Computed values

| Crystal | System | Theory | Remark | Solute binding energy at the most stable site relative to a substitutional site in bulk Cu, negative if bound [eV] |
|---|---|---|---|---|
| Pt segregated at the Σ5 (310)[001] symmetric tilt grain boundary in fcc Cu | A = 0.81 nm² per solute | DFT-r2SCAN | this method missed its lab check | -0.37 |